DFT results

formula  case  theory  remark  energy of substitutional Pd relative to the lowest-energy Pd configuration there [eV]  energy of the Pd_Rh–v_Rh pair above the most favourable Pd configuration there [eV]  ΔE_int for Pd (interstitial or interstitialcy, relative to the most stable Pd state there) [eV]
palladium interfacial diffusion at the coincidence-lattice interface of Rh(111) against O-terminated SiO2 α-quartz (0001)  13:4 surface unit cells, twist angle 13.9°, in-plane strain in SiO2 of -1.5% and -1.5%  r2SCAN  this method missed its lab check; an idealized interface  0.00  0.28  0.83